Calculated properties

When one NH3 molecule in organosilicate glass (SiCOH) with CH2 as a quarter of its bridges (modelled as Si32C16O48H32) (at one cell's bottleneck, centred 1.92 Å from the nearest atom of the undisturbed glass, closest contact H to H 1.93 Å, at the transition state) is calculated with r²SCAN+rVV10 (remark: the glass is a bond-switching model; a lower path may be missing; the top is approximate, as no saddle converged), the highest harmonic frequency from the guest-only partial Hessian is 3550 1/cm, the 2nd highest harmonic vibrational wavenumber of the guest in the rigid glass is 3510 1/cm, the 3rd largest harmonic wavenumber of the guest species with the host immobilized is 3400 1/cm, the 4th highest harmonic vibrational wavenumber of the guest in the rigid glass is 1630 1/cm, the 5th highest harmonic vibrational wavenumber of the guest in the rigid glass is 1610 1/cm and the 6th highest harmonic vibrational wavenumber of the guest in the rigid glass is 1240 1/cm.
When an O atom (bonded to 3 In and 1 Zn; to 2 In and 1 Zn without the defect; 3.44 Å from the defect) at interstitial H (charge +1; as a hydroxyl; nearest metals Zn at 2.6 Å, In at 2.6 Å, In at 2.8 Å, Zn at 2.8 Å and Ga at 3.0 Å) in amorphous oxide with a metal composition of In:Ga:Zn = 1:1:2 is calculated with DFT (r2SCAN) (remark: such values missed their lab check; a learned potential made the glass), the ¹⁷O quadrupolar coupling constant C_Q is 2.06 MHz and the EFG asymmetry parameter η is 0.36.
When the gas-phase dissociative ionization e⁻ + InMe(dmae) → In(dmae)⁺ + CH3 + 2 e⁻ (dmae: 2-dimethylaminoethoxo) is calculated with ωB97M-V//ωB97X-D3(BJ) (remark: not checked against measurements), the thermodynamic threshold (T = 0 K) is 8.41 eV.
We ran r²SCAN + Boltzmann transport on D022 niobium trialuminide (D0_22 structure) (remark: this method missed its lab check) and found that its ρ_a(373 K), phonon-limited is 31.6 μΩ·cm, its c-axis phonon-limited resistivity at 373 K is 24.8 μΩ·cm and its ρ_ph,avg at 373 K (average over directions) is 28.9 μΩ·cm.
We ran scalar-relativistic r²SCAN on an isolated pair of neutral Li and Bi atoms (lowest electronic state found, positive if the Bi end is positive) and found that its dipole moment at R = 0.125 Å is 0.05 D, its dipole moment at R = 0.15 Å is 0.04 D, its dipole moment at R = 0.2 Å is -0.03 D, its dipole moment at R = 0.25 Å is -0.17 D, its dipole moment at R = 0.3 Å is -0.30 D and its dipole moment at R = 0.35 Å is -0.31 D.
When the 180° domain wall on (11-20) in wurtzite GaN (the armchair inversion boundary) is calculated with r²SCAN+rVV10 (remark: not checked against measurements; small changes of the gap are unreliable), the calculated band-gap energy (of a single domain, on the supercell's k-mesh) is 2.37 eV, the calculated band-gap energy (with the walls, on the supercell's k-mesh) is 2.38 eV, the upward shift of the valence band top from its single-domain position is 0.03 eV and the change in conduction band minimum from the single-domain value is 0.04 eV.
When AlHCp adsorbed on Al/Sc-terminated Al3Sc(111) is calculated with rev-vdW-DF2 (remark: this method missed its lab check), the formation energy E_f with respect to solid aluminum and gaseous CH₄ and H₂ is 4.68 eV.
We ran DD-RSH-CAM on a carbon interstitial (Cᵢ) in cubic STO (remark: the perfect host is probably unstable at 0 K; a lower state may be missing; this method missed its lab check) and found that its transition level ε(-1/-2) measured from the VBM is 3.87 eV and its transition level ε(-1/-2) measured down from the CBM is 0.39 eV.
We ran DFT (PBEsol) on the (32-51) twin boundary in WC-type MoP (remark: not checked against measurements) and found that its ideal work of separation is 3.57 J m-2.
When slip by 1/2[11̄1] on the (110) plane in tetragonal tungsten disilicide in #139 (interplanar spacing at the slip plane 2.26 Å, 2% biaxial tensile strain in the slip plane) is calculated with DFT (r2SCAN) (remark: not checked against measurements), the γ_usf, relaxed parallel as well as perpendicular to the slip plane is 2120 mJ/m² and the fractional slip displacement at the energy maximum, with lateral as well as normal relaxation is 0.73.
When an isolated Ag adatom on H-passivated Si(111) with one H per top-layer Si atom is calculated with HSE06//r²SCAN+rVV10 (remark: the same calculation in r2SCAN+rVV10 missed its lab check on barriers; the program warned about an electronic state), the E_d (hopping, easiest direction) is 0.011 eV.
We ran PBE0-D3(BJ) on the gas-phase reaction WOI → WO + I (remark: not checked against measurements; spin-orbit coupling is treated only roughly; a ground state's spin is unsure) and found that its ΔH_rxn at 298 K is 325.4 kJ/mol and its entropy change of the reaction at 298 K and 1 bar is 87 J/(mol K).
We ran ωB97M-V/SMD//B3LYP-D4 on F⁻-mediated splitting of SiF₃-OSi(OH)₃ (SiO₂ model cluster) at its Si–O bond under aqueous conditions (explicit solvation by 3 further H2O, 1 mol dm⁻³ etchant, by an associative mechanism) (remark: this method missed its lab check) and found that its Gibbs free energy barrier at 25 °C (largest rise from the reactants or any preceding minimum) is 42.2 kJ/mol and its log10 of the reaction rate per bond in 1/s from the Eyring equation at 25 °C with 1 M etchant is 5.4.
When the SiH adsorbate on the Co/Si-terminated CoSi(100) facet is calculated with RPBE//rev-vdW-DF2 (remark: the same calculation in rev-vdW-DF2 missed its lab check), the energy of formation from SiH₄(g) and H₂(g) is -0.12 eV.
When polar orthorhombic (Pca21) HfO2 with In on 12.5% of the cation sites and compensating vacancies on 3.12% of the O sites (stress-free, one quasi-random Hf28In4O62 cell, uniform polarization reversal with the polar and spacer layers swapping roles) is calculated with HSE06 on r²SCAN+rVV10 geometries (remark: not checked against measurements), the barrier height for polarization switching is 64.5 meV per formula unit.
We ran B2GP-PLYP-D3(BJ)//ωB97X-D3(BJ) on the splitting of a free CF₂ClBr molecule into neutral CF₂Br and Cl fragments (remark: not checked against measurements) and found that its bond dissociation energy (BDE) at 0 K is 3.31 eV.